crystal, space group, theory, result
cesium neodymium thulium selenide Cs2NdTmSe4, "P2/m, no. 10", r²SCAN+rVV10, nearest neighbours (Tm–Se) 2.85 Å; nearest neighbours (Nd–Se) 2.96 Å; nearest neighbours (Cs–Se) 3.53 Å
Hf2Co3Ga intermetallic, "P6_3/mmc, no. 194", r²SCAN, "electrons per atom (filled shells, Ga 4p) 2.8; band centre from the Fermi level (filled shells, Ga 4p) -3.39 eV"